When Mg3Zn2O5 (space group R-3m) (at 4 GPa) is calculated with PBE, the change in volume is -2.385 %.
When the calcium titanium vanadium oxide Ca2TiVO6 (space group P4/mmm) (at p = 6 GPa) is calculated with PBEsol, the change in volume is -2.866 %.
We ran PBE on manganese(II) sulfide (space group P6_3/mmc) (at p = 9 GPa) and found that its change in volume is -18.62 %.
When intermetallic IrCu5 (space group R-3m) (at p = 6 GPa) is calculated with PBEsol, the change in volume is -3.360 %.
We ran PBEsol on In4ScAlN6 (space group P3m1) (at 15 GPa) and found that its change in volume is -8.178 %.
We ran PBE on K5NBr2 (space group P4/mmm) (at 2 GPa) and found that its change in volume is -12.12 %.
We ran rev-vdW-DF2 on WMoSeTe3 (space group P3m1) (at p = 2 GPa) and found that its change in volume is -4.213 %.
When yttrium nickel borocarbide (space group I4/mmm) (at p = 6 GPa) is calculated with PBE, the change in volume is -3.038 %.
When the indium scandium nitride InScN2 (space group P3m1) (at p = 12 GPa) is calculated with PBEsol, the change in volume is -11.69 %.
We ran PBE+D3(BJ) on W3MoS8 (space group P-6m2) (at 3 GPa) and found that its change in volume is -4.511 %.
When TaReSe3Te (space group P3m1) (at p = 1.5 GPa) is calculated with PBE+D3(BJ), the change in volume is -3.333 %.
We ran PBE on the sodium lithium niobium selenide NaLiNb2Se6 (space group R32) (at p = 3 GPa) and found that its change in volume is -4.642 %.
We ran PBEsol on SrCaTi2O6 (space group I-42m) (at 4 GPa) and found that its change in volume is -2.076 %.
We ran PBEsol on La2AlAs3 (space group P-6m2) (at 2 GPa) and found that its change in volume is -2.797 %.
We ran PBEsol on STO (space group P4mm) (at p = 1.5 GPa) and found that its change in volume is -0.892 %.
We ran PBE on AuGaTe2 (space group R-3m) (at 4 GPa) and found that its change in volume is -5.516 %.
We ran PBEsol on ZrSiC2 (space group R3m) (at p = 7.5 GPa) and found that its change in volume is -4.091 %.
When HfWMo2N4 (space group P3m1) (at 2.5 GPa) is calculated with r2SCAN, the change in volume is -0.732 %.
When LuMn4Al8 (space group I4/mmm) (at 2 GPa) is calculated with PBEsol, the change in volume is -1.318 %.
When copper antimony disulfide (space group R3m) (at p = 4 GPa) is calculated with r2SCAN, the change in volume is -6.709 %.
When intermetallic RePt9 (space group P-6m2) (at p = 12 GPa) is calculated with LDA, the change in volume is -3.525 %.
We ran PBE on the tantalum niobium carbide Ta4NbC5 (space group I4/mmm) (at p = 2 GPa) and found that its change in volume is -0.625 %.
When Sr2AlTaO6 (space group P4/mmm) (at 8 GPa) is calculated with r2SCAN, the change in volume is -3.866 %.
We ran PBEsol on the platinum nickel silicide PtNiSi (space group P6_3/mmc) (at p = 10 GPa) and found that its change in volume is -3.709 %.